DFT results

Within DLPNO-CCSD(T)/CBS//B3LYP-D4 plus ωB97M-V/SMD solvation, the aqueous cleavage of the Ge-Si bond of Ge(SiH3)(OH)2-SiH3 (a cluster model of SiGe) by HF (3 further explicit waters, etchant at 1 mol/L, associative path) (remark: this method missed its lab check; in ωB97M-V/SMD it lies below a neighboring minimum, so is no barrier from that side) is found to have a Gibbs activation energy ΔG‡ of TS1 measured from the separate reactants (2 H transfers with formation of the Ge-F bond, 25 °C) of 59.2 kJ/mol and a free energy of the third transition state (2 hydrogen transfers) relative to the isolated reactants at 25 °C of 151.5 kJ/mol. Within r2SCAN, Nb₅B₆ (Cmmm) (r2SCAN cell and atomic positions, with b > c > a) is found to have a ⟨v_F⟩ of 6.52 ×10⁵ m/s. Within r2SCAN ΔSCF, the nearest metal to an H on metal at an O vacancy holding two H (charge 0) in amorphous InGaZnO₄ with a low mass density of 4.75 g cm⁻³ (remark: not checked against measurements; a learned potential made the glass) is found to have a ΔE_B(Ga 2p) relative to the Ga average in the defect-free film (mean of 6 sites where the atom is Ga) of -0.03 eV, a min. ΔBE(Ga 2p) (6 Ga sites, vs. mean Ga BE of the defect-free film) of -0.24 eV, a Ga 2p core-level binding energy shift relative to the Ga average in the defect-free film (maximum over 6 sites where the atom is Ga) of 0.29 eV, a 1σ spread of the Ga 2p core-level binding-energy shift over 6 sites where that atom is Ga of 0.20 eV, a ΔE_B(In 3d) relative to the In average in the defect-free film (mean of 5 sites where the atom is In) of 0.09 eV and a min. ΔBE(In 3d) (5 In sites, vs. mean In BE of the defect-free film) of -0.12 eV. Within RPBE//rev-vdW-DF2, the decomposition of surface-bound CH₃C(O)N to surface-bound CH₃CN and oxygen adatom on Cu(111) (remark: not checked against measurements) is found to have a surface reaction energy ΔE, each adsorbate in its own cell of 0.73 eV. Within scalar-relativistic CCSD(T), a two-atom system of uncharged H and W in free space (lowest-energy electronic solution found, vs. two non-interacting atoms) (remark: not checked against measurements; lacks spin-orbit coupling, which matters here) is found to have an E_int at R = 1.1 Å of 3.585 eV, an E_int at R = 1.2 Å of 0.862 eV, an E_int at R = 1.3 Å of -0.877 eV and an E_int at R = 1.4 Å of -1.949 eV. the second transition state in the aqueous cleavage of the Si-Si bond of Si(SiH3)2F-SiH3 (a cluster model of silicon) by HF (3 further explicit waters, etchant at 1 mol/L, associative path; at this point: Si-Si breaks and H transfer) was studied in ωB97M-V/SMD//B3LYP-D4 (remark: the vibrations don't confirm a saddle), where its Wiberg bond index of the Si–Si bond to the leaving group equals 0.20, its net atomic charge of the silicon centre from intrinsic atomic orbitals equals 1.08 e and its IAO charge q(Si) of the leaving atom equals -0.19 e. Within transition-state theory on r2SCAN+rVV10, the reaction C4H9S* + H2 → BuSH + H* at a full inhibitor layer of butanethiol (bound by BuSH + OH* → C4H9S* + H2O; 5.6 per nm²) on Cu₂O(100) with a bridging OH density of 5.6 nm⁻², as a model of the native oxide on Cu (supercell area 1.43 nm², p_gas = 10 Pa) (remark: this method missed its lab check on layers' densities and losses; a higher saddle may lie on the way) is found to have a common logarithm of the net per-site reaction rate in s⁻¹ at 150 °C, competition from other reactions ignored of -16.7, a common logarithm of the net per-site reaction rate in s⁻¹ at 250 °C, competition from other reactions ignored of -12.9, a common logarithm of the net per-site reaction rate in s⁻¹ at 350 °C, competition from other reactions ignored of -10.3 and a common logarithm of the net per-site reaction rate in s⁻¹ at 450 °C, competition from other reactions ignored of -8.4. An O atom (bonded to 3 In at 2.06 to 2.13 Å) in amorphous In-Ga-Zn-O (In:Ga:Zn = 1:1:2) (sample 1, generated by quenching, no defect introduced) was studied in r2SCAN with semicore states (remark: such values missed their lab check; a learned potential made the glass), where its ¹⁷O quadrupole coupling constant (C_Q) equals 4.23 MHz. The point defect Ru_Al in GaAl₇N₈ (Cm) (alloy with ordered site occupancy, 4b crystallographic site with 4 adjacent nitrogen atoms, 1.89 Å away on average) was studied in r2SCAN with HSE06 band edges (remark: less sure for a partly filled d or f shell; the host's gap may be too narrow), where its double donor level (2+/+) above E_v equals 1.04 eV, its double donor level (2+/+) below E_c equals 4.19 eV, its donor level (+/0) above E_v equals 2.88 eV, its donor level (+/0) below E_c equals 2.35 eV, its acceptor level (0/-) above E_v equals 3.59 eV and its acceptor level (0/-) below E_c equals 1.64 eV. one He atom on free-standing graphene with a divacancy whose 4 rim atoms are replaced by O was studied in RPBE-D3(0) on r2SCAN+rVV10 geometries (remark: r2SCAN+rVV10 missed its lab check on the few such cases measured), where its E_ad at the equilibrium physisorption distance (negative means bound) equals -0.033 eV. the heterostructure of two (110)-oriented body-centered cubic molybdenum leads separated by 4 atomic planes of (001)-oriented ZrN in the rock-salt structure (films in order from the bottom, supercell of 6/4/6 surface cells, strained ≤ 2% to match, close-packed rows of each film at 11° then 11° to those of the film below) was studied in r2SCAN (remark: an idealized interface), where its interlayer spacing between the ZrN and the upper Mo equals 2.50 Å, its d_min(N-Mo) between the ZrN and the top Mo equals 2.22 Å and its d_min(Zr-Mo) between the ZrN and the top Mo equals 2.66 Å. H₂/SiO₂ (single molecule on a pristine free-standing hexagonal bilayer) (physically adsorbed) was studied in r2SCAN+rVV10, where its maximum atomic displacement in the sheet equals 0.03 Å and its total magnetic moment μ_tot (spin contribution) equals 0.00 μ_B. Within DLPNO-CCSD(T)/CBS//B3LYP-D4 plus ωB97M-V/SMD solvation, the aqueous cleavage of the Si-O bond of SiF2-O in the ring SiF2O(SiH2O) (a cluster model of strained SiO2) by acid hydrolysis with H3O⁺ (associative pathway, 3 additional explicit waters, etchant concentration 1 mol/L) (remark: this method missed its lab check; the change with temperature is unreliable; rough, as its top isn't a saddle; probably too high, as the hydronium must stay beside the bond) is found to have a per-bond log10 TST rate (rate in s⁻¹) for 1 M etchant at T = 80 °C of 5.8 and a per-bond log10 TST rate (rate in s⁻¹) for 1 M etchant at T = 160 °C of 5.5. SiF2 adsorbed on Mo(321) was studied in optB88-vdW//rev-vdW-DF2 (remark: the same calculation in rev-vdW-DF2 missed its lab check on binding energies), where its harmonic Gibbs free energy of adsorption at 10 Pa and 200 °C equals -1.58 eV, its harmonic Gibbs free energy of adsorption at 10 Pa and 300 °C equals -1.32 eV and its harmonic Gibbs free energy of adsorption at 10 Pa and 400 °C equals -1.07 eV. the third transition state in the aqueous cleavage of the Si-Ge bond of SiH(OH)2-GeH3 (a cluster model of SiGe) by water (3 further explicit waters, in pure water, associative path; at this point: H transfer) was studied in ωB97M-V/SMD//B3LYP-D4, where its net atomic charge of the silicon centre from intrinsic atomic orbitals equals 1.68 e and its IAO charge q(Ge) of the leaving atom equals -0.34 e. The band of the Si-H stretch of SiH bonded to Ge and two Si (one mode per cell) at the reacting site after the step SiH2Cl2(g) → SiHCl2* + H* (at two bonded surface atoms (bare Ge and bare Ge)) on otherwise H-covered Si(110) (1.3 nm² cell) was studied in PBEsol (remark: the product may have lower forms), where its wave number (harmonic) equals 2096 1/cm. the reaction Al(C2H5)2(EtCp)* → Al(C2H5)(EtCp)* + C2H5* on Al-terminated RuAl(100) was studied in harmonic transition-state theory on optB88-vdW//rev-vdW-DF2 (remark: the same calculation in rev-vdW-DF2 missed its lab check on barriers), where its base-10 logarithm of the forward reaction rate constant in s⁻¹ at 200 °C equals 6.1, its base-10 logarithm of the forward reaction rate constant in s⁻¹ at 300 °C equals 7.4, its base-10 logarithm of the forward reaction rate constant in s⁻¹ at 400 °C equals 8.4, its log10 of the reverse rate constant in s⁻¹ at 300 °C, per site at unit coverages equals 7.2 and its log10 of the reactive sticking coefficient at 300 °C equals 0.0. The point defect Bᵢ in zinc-blende SiGe (F4̄3m) (an ordered alloy, charge +1, C3v symmetry, local vibrational mode: the 2nd highest of 3 found about its light atoms, mostly of atoms other than the defect's B, in a phonon gap) was studied in r2SCAN (remark: the structure may be metastable in r2SCAN; further local modes may be missing), where its fraction of the mode's kinetic energy on a Si atom 2.02 Å from the defect's B atom equals 0.53, its fraction of the mode's kinetic energy on a Ge atom 2.15 Å from the defect's B atom equals 0.11, its fraction of the mode's kinetic energy localized on the defect's B atom equals 0.05, its mode KE fraction on one Ge at 2.34 Å from defect B (max. of 3 values) equals 0.04, its squared amplitude of the normalized mass-weighted eigenvector on a Ge atom 2.34 Å from the defect B, 2nd largest of 3 such values equals 0.04 and its fraction of the mode's kinetic energy on a Ge atom 2.34 Å from the defect's B atom (3rd largest fraction among 3 such atoms) equals 0.04. O-vacancy defect in an a-Ga-Zn-O film composition of Ga:Zn = 5:1 (atomic) (sample #8, 174 atoms) was studied in HSE06 + transition-state theory with r2SCAN prefactors (remark: a learned potential made the glass; not checked against measurements), where its log10 of the defect diffusion coefficient in cm²/s at 100 °C, with the Fermi level at the CBM and trapping at charge 0 equals -31.7, its log10 of the defect diffusion coefficient in cm²/s at 200 °C, with the Fermi level at the CBM and trapping at charge 0 equals -25.2, its log10 of the defect diffusion coefficient in cm²/s at 300 °C, with the Fermi level at the CBM and trapping at charge 0 equals -21.0 and its log10 of the defect diffusion coefficient in cm²/s at 400 °C, with the Fermi level at the CBM and trapping at charge 0 equals -18.1. Within optB88-vdW//rev-vdW-DF2, adsorbed CH₃CCN(CH₃)CH₃ on Al/Ni-terminated NiAl(110) (remark: the same calculation in rev-vdW-DF2 missed its lab check on binding energies) is found to have a harmonic Gibbs free energy of adsorption at 10 Pa and 200 °C of -0.69 eV, a harmonic Gibbs free energy of adsorption at 10 Pa and 300 °C of -0.37 eV and a harmonic Gibbs free energy of adsorption at 10 Pa and 400 °C of -0.05 eV. HfCl4 adsorbed on a full inhibitor layer of 3-hexyne (bound by hexyne + H* → C6H11*; 2.5 per nm²) on OH-terminated amorphous HfO₂ (6.7 OH nm⁻²) (surface cell area 1.19 nm²) was studied in transition-state theory on optB88-vdW//r2SCAN+rVV10 (remark: not checked against measurements; one patch of a glass that a learned potential made; with estimated vibrations), where its Arrhenius E_a for molecular desorption at 250 °C equals 1.35 eV, its log10[k_des,mol (s⁻¹)] at 150 °C equals 1.3, its log10[k_des,mol (s⁻¹)] at 250 °C equals 4.4 and its log10[k_des,mol (s⁻¹)] at 350 °C equals 6.4. An O atom (bonded to 2 In, 1 Ga and 1 Zn; 2.77 Å from the defect) at interstitial H (charge -1; as H on metal; nearest metals In at 1.9 Å, In at 2.0 Å, In at 2.8 Å, In at 3.1 Å and In at 3.4 Å) in amorphous In-Ga-Zn oxide (In:Ga:Zn = 2:2:1) was studied in r2SCAN (remark: such values missed their lab check; a learned potential made the glass; usually not the lowest form at this charge; the sign means little, as η is near 1), where its ¹⁷O quadrupole coupling constant (C_Q) equals -1.52 MHz and its asymmetry η_Q of the quadrupole coupling tensor equals 0.90. The point defect Fᵢ in monoclinic zirconium(IV) oxide (P2₁/c) (charge-state-specific ground-state geometry) was studied in HSE06 (remark: it may have changed its form; not checked against measurements), where its formation energy at +2% (001) biaxial strain relative to the unstrained crystal, charge state -1, Fermi level at the valence band maximum equals -76 meV. gaseous SF4 (name: sulfur tetrafluoride) was studied in ωB97M-V//ωB97X-D3(BJ), where its adiabatic IP equals 11.73 eV and its adiabatic electron affinity EA_ad equals 1.49 eV.